First-principles data

Within HSE06 hybrid DFT, an antimony substitutional in diamond (carbon) (charge 0, spin 1/2, about C3v symmetry, nucleus: Sb with 7 C at 1.87 to 2.58 Å, part of the defect and with the most spin) (remark: the cell is far too small for this state) is found to have a Nf↑ − Nf↓ in the atom's PAW sphere of 0.002 electrons.